Simulation summary

Calculations on rhombohedral Zn₂CrV₃O₈ (R-3, #148) with r2SCAN+U yield a bulk modulus B of 191 GPa.

With r²SCAN, we obtain for rhombohedral MnCo₂NiGa₄ (R-3m, #166) a bulk modulus B of 158 GPa.

Calculations on triclinic Ag₃AuF₁₂ (P-1, #2) with r²SCAN yield a bulk modulus B of 23 GPa.

With r²SCAN, we obtain for tetragonal Pd₉SnGe₂ (P4/mmm, #123) a bulk modulus B of 174 GPa.

Calculations on cubic BaLa₂O₄ (Fd-3m, #227) with r²SCAN yield a bulk modulus B of 93 GPa.

With r²SCAN, we obtain for tetragonal Sr₂ScPd₄Ga₃ (P-4m2, #115) a bulk modulus B of 80 GPa.

Calculations on CrSnO4 (C2/m) with r2SCAN+U yield a bulk modulus B of 213 GPa.

With r²SCAN, we obtain for Ir4Ga3Al (P4/mmm) a bulk modulus B of 248 GPa.

With r²SCAN, we obtain for La2MgNi2 (P4/mbm) a bulk modulus B of 57 GPa.

With r²SCAN, we obtain for MgIn7 (Fm-3m) a bulk modulus B of 44 GPa.

Calculations on monoclinic NiCo₂SiO₄ (Cm, #8) with r2SCAN+U yield a bulk modulus B of 128 GPa.

Calculations on orthorhombic Ba₂SrPd (Immm, #71) with r2SCAN+rVV10 yield a bulk modulus B of 14 GPa.

With r²SCAN, we obtain for PtGe4 (P4/nbm) a bulk modulus B of 87 GPa.

Calculations on rhombohedral Ba₆RhPdAu₂ (R3, #146) with r²SCAN yield a bulk modulus B of 23 GPa.

With r²SCAN, we obtain for hexagonal Y₁₀RhCd₃ (P6₃/mmc, #194) a bulk modulus B of 54 GPa.

Calculations on Y5MgRu4 (P4/mmm) with r²SCAN yield a bulk modulus B of 81 GPa.

With r2SCAN+rVV10, we obtain for monoclinic BaTbAgS₃ (C2/m, #12) a bulk modulus B of 64 GPa.

With r²SCAN, we obtain for HfZrZn2In (Amm2) a bulk modulus B of 114 GPa.

With r2SCAN+rVV10, we obtain for triclinic C₈H₂₀NiO₈ (P-1, #2) a bulk modulus B of 26 GPa.

Calculations on hexagonal Zr₃Ti₃GaSb₂ (P-62m, #189) with r²SCAN yield a bulk modulus B of 123 GPa.

With r2SCAN+rVV10, we obtain for hexagonal ordered W₀.₂₅Mo₀.₇₅S₂ (P-6m2, #187) a bulk modulus B of 58 GPa.

Calculations on orthorhombic La₃Ru₃Zn₈ (Immm, #71) with r²SCAN yield a bulk modulus B of 73 GPa.

Calculations on orthorhombic YMg₅Rh₆ (Cmmm, #65) with r²SCAN yield a bulk modulus B of 124 GPa.

With r²SCAN, we obtain for SrHfPt2 (P4/mmm) a bulk modulus B of 101 GPa.